Computed values

[RPBE] Ru substituting for W at the coincidence interface of tetragonal WSi2(110) with Ti-terminated TiN(111), one solute atom per 0.71 nm², matched at 4:9 surface cells, rotated by 0.2°, TiN strained by 1.2% and 0.4% (remark: not checked against measurements; an idealized interface, with no sites tried inside the TiN): segregation energy from a substitutional site in bulk WSi2 (negative if bound) (most stable site) = -1.19 eV